- reaction Si2H6* + Cl* → SiH3SiH2* + HCl* on Ni/Si-terminated NiSi(010) (axes b < a < c): r²SCAN+rVV10//rev-vdW-DF2 (remark: not checked against measurements; an adsorbate has partly split) reaction energy for separately adsorbed reactants and products 0.92 eV
- fluorinated α-Al2O3 (0001) surface with an F coverage of 15.3 nm⁻², ligand transfer F* + Si(CH3)3(OCH3) → OCH3* + SiF(CH3)3, which hands OCH3 to a top Al atom (originally bonded to 3 O and 3 F), surface unit cell of 1.37 nm²: ωB97M-V//r²SCAN+rVV10 (remark: not checked against measurements; a surface atom is also pulled from its site; the product has a lower form) ΔE_r from isolated reactants to desorbed products 2.44 eV, ΔE_des of the gaseous product 1.16 eV
- Si4O5N2 glass, reaction Si-N + H2 → Si-H + H-N of one molecule with one Si-N bond, for a single 1.8 Å bond selected for its low transition-state energy, attacked Si coordinated by 3 N and 1 O, leaving N by 3 Si at 88° and 129° to that bond: rev-vdW-DF2 on r²SCAN+rVV10 geometries (remark: the same calculation in r2SCAN+rVV10 missed its lab check on reaction energies; a learned potential made the glass) ΔE_rxn (vs. free molecule + empty glass, negative = favourable) 0.22 eV
- reaction AlCl* + H* → Al* + HCl* on Al/Cu-terminated η2-CuAl(001) (axes b < c < a): rev-vdW-DF2 (remark: this method puts whole depositions too far uphill) reaction energy for separately adsorbed reactants and products 1.55 eV
- cleavage of hydrogen from surface-bound CH3CCH, with CH3CC and H both staying adsorbed, on Ni2Al3(10-11) terminated by aluminum: rev-vdW-DF2 (remark: not checked against measurements) reaction energy for separately adsorbed reactants and products 0.48 eV
- reaction Al(N(CH3)2)2(acac)* → Al(N(CH3)2)(acac)* + N(CH3)2* on Al-terminated NiAl(100), acac: acetylacetonate: rev-vdW-DF2 (remark: this method puts whole depositions too far uphill) reaction energy for separately adsorbed reactants and products -0.28 eV
- LaAlO3 glass, reaction Al-O + HF → Al-F + H-O of one molecule with one Al-O bond, local environment of one typical 1.79 Å bond: 4 O around the attacked Al, 2 Al and 1 La around the leaving O, whose remaining bonds make 93° and 126° with that bond: PBE0-D3(BJ) on r²SCAN+rVV10 geometries (remark: the same calculation in r2SCAN+rVV10 missed its lab check on reaction energies; a learned potential made the glass; other bonds change too; the search is unsure in glasses with a metal; the molecule falls apart with no barrier; the attacked bond doesn't fully break; includes a lasting rearrangement of the glass) ΔE_rxn (vs. free molecule + empty glass, negative = favourable) -0.56 eV
- splitting of surface-bound C6H6 into surface-bound cyclo[CCHCHCHCHCH] and one H adatom on the (111) face of platinum: RPBE//rev-vdW-DF2 (remark: not checked against measurements) reaction energy for separately adsorbed reactants and products 1.02 eV
- uncovered GaN (10-10) crystal face, etch step ClF3(g) → ClF (on 1 N) + 2 F (each on 1 Ga) (ClF3 breaking its Cl-F bond), 0.99 nm² supercell: rev-vdW-DF2//r²SCAN+rVV10 (remark: not checked against measurements; the path was followed in a higher electronic state) product energy relative to the separated reactants -4.35 eV
- reaction Cu(dmap)* + H* → Cu* + Hdmap* on Al/Cu-terminated θ-CuAl2(101), Hdmap: 1-dimethylamino-2-propanol, dmap: 1-dimethylamino-2-propoxide: r²SCAN+rVV10//rev-vdW-DF2 (remark: this method puts whole depositions too far uphill) reaction energy for separately adsorbed reactants and products 1.02 eV
- the reaction Si3H8* → SiH3SiHSiH3* + H* on Si-terminated tetragonal MoSi2(112) precovered with 2.4 (CH3)3CN per nm², 1.65 nm² cell: rev-vdW-DF2 (remark: not checked against measurements; the layer rearranges into a higher form than its reference, and a lower one may exist) reaction energy for separately adsorbed reactants and products -0.83 eV
- amorphous SiO2 with one OH group to six Si (modelled as Si36O75H6), reaction Si-O + CH3OH → Si-OCH3 + H-O of one molecule with one Si-O bond, at one 1.61 Å bond picked as typical, with the attacked Si bonded to 4 O, and the leaving O to 2 Si at an angle of 156° to the bond: r²SCAN on r²SCAN+rVV10 geometries (remark: the same calculation in r2SCAN+rVV10 missed its lab check on reaction energies; the glass is a bond-switching model) ΔE_rxn (vs. free molecule + empty glass, negative = favourable) 1.03 eV
- CH* dissociation to C* and H* on the Si/Ti termination of Ti5Si3(0001): optB88-vdW//rev-vdW-DF2 (remark: not checked against measurements; the program warned about an electronic state; an adsorbed atom has sunk below the surface) reaction energy for separately adsorbed reactants and products -3.03 eV
- Al3O3N glass, reaction Al-O + HCl → Al-Cl + H-O of one molecule with one Al-O bond, O bound to 3 Al is displaced from Al with 3 O and 1 N ligands, at a single representative 1.72 Å bond forming Al–O–Al angles of 109° and 144°: r²SCAN+rVV10 (remark: this method missed its lab check on reaction energies; a learned potential made the glass; other bonds change too; the search is unsure in glasses with a metal; the molecule falls apart with no barrier; the attacked bond doesn't fully break) ΔE_rxn (vs. free molecule + empty glass, negative = favourable) 2.70 eV
- reaction Hf(CpH)(NH2)Cl2* → Hf(CpH)Cl2* + NH2* on Hf/N-terminated HfN(100): RPBE//rev-vdW-DF2 (remark: this method puts whole depositions too far uphill) reaction energy for separately adsorbed reactants and products 0.47 eV
- WO3 glass, reaction W-O + H2 → W-H + H-O of one molecule with one W-O bond, one representative site, d(W–O) = 2.02 Å, ∠W–O–W = 170°, attacked W bound to 5 O, leaving O to 2 W: rev-vdW-DF2 on r²SCAN+rVV10 geometries (remark: the same calculation in r2SCAN+rVV10 missed its lab check on reaction energies; a learned potential made the glass; other bonds change too; its cells are open ones, with large voids; the search is unsure in glasses with a metal; reducing the cations instead may be far more favourable; the attacked bond doesn't fully break) ΔE_rxn (vs. free molecule + empty glass, negative = favourable) 0.67 eV
- the reaction Si2H6* → SiH3SiH2* + H* on Si-terminated NiSi2(111) precovered with 1.7 PF3 per nm², 1.15 nm² cell: r²SCAN+rVV10//rev-vdW-DF2 (remark: not checked against measurements; an adsorbed state may be short-lived) reaction energy for separately adsorbed reactants and products -1.05 eV
- reaction Co(acac)* → Co(CH3C(O)CC(CH3)O)* + H* on Co/Si-terminated CoSi2(110), acac: acetylacetonate: rev-vdW-DF2 (remark: this method puts whole depositions too far uphill) reaction energy for separately adsorbed reactants and products -0.03 eV
- surface reaction CHC(CF3)O* + O* ⟶ CC(CF3)O* + OH* on the Rh(100) slab: rev-vdW-DF2 (remark: not checked against measurements) reaction energy for separately adsorbed reactants and products 0.21 eV
- reaction Ti(cyclo[CCHCHCHCH])(CH3)2(Cp)* → Ti(CH3)2(Cp)* + cyclo[CCHCHCHCH]* on Si/Ti-terminated C54-TiSi2(131) (axes a < b < c): r²SCAN+rVV10//rev-vdW-DF2 (remark: this method puts whole depositions too far uphill; an adsorbate's ring lies on the surface, and has nearly left its metal) reaction energy for separately adsorbed reactants and products -2.14 eV
- hydrogenated amorphous silicon-carbon alloy (a-SiC:H) with 42 at.% H (model composition Si40C44H60), reaction Si-C + HBr → Si-Br + H-C of one molecule with one Si-C bond, at one 1.88 Å bond picked as typical, with the attacked Si bonded to 3 C and 1 Si, and the leaving C to 2 H and 2 Si at angles of 101°, 113° and 116° to the bond: PBE0-D3(BJ) on r²SCAN+rVV10 geometries (remark: the same calculation in r2SCAN+rVV10 missed its lab check on reaction energies; the glass is a bond-switching model) ΔE_rxn (vs. free molecule + empty glass, negative = favourable) 0.10 eV
- BPSG with an atomic ratio B:P:Si = 3:2:14 (modeled as Si28B6P4O75), reaction Si-O + CH3OH → Si-OCH3 + H-O of one molecule with one Si-O bond, one representative site, d(Si–O) = 1.62 Å, ∠Si–O–Si = 143°, attacked Si bound to 4 O, leaving O to 2 Si: rev-vdW-DF2 on r²SCAN+rVV10 geometries (remark: the same calculation in r2SCAN+rVV10 missed its lab check on reaction energies; the glass is a bond-switching model) ΔE_rxn (vs. free molecule + empty glass, negative = favourable) 0.45 eV
- otherwise uncovered (110) surface of GaP, reaction PHC(CH3)3* → PH* + H* + CH2C(CH3)2(g) (β-hydride elimination; the group's β H atom goes to a surface P atom that is bonded to its site) at two bonded surface atoms (Ga-PHC(CH3)3 and P-H), surface cell area 1.25 nm²: RPBE//r²SCAN+rVV10 (remark: not checked against measurements) reaction energy including product desorption 1.02 eV, energy change of reaction up to the adsorbed products 1.28 eV, energy of desorption of the gaseous product -0.26 eV
- Si0.5Ge0.5(001)-(2×1) at the Si in-plane lattice parameter (ε = −2.0%), otherwise clean, reaction BCl* → B* + Cl* (decomposition of an adsorbed fragment; the group's Cl moves to a surface Si atom that is two bonds from its site) bridging the two atoms of one dimer (Si and Si), surface cell area 2.36 nm²: RPBE//r²SCAN+rVV10 (remark: not checked against measurements; one random arrangement of the alloy) reaction energy, E(products) − E(reactants) 0.48 eV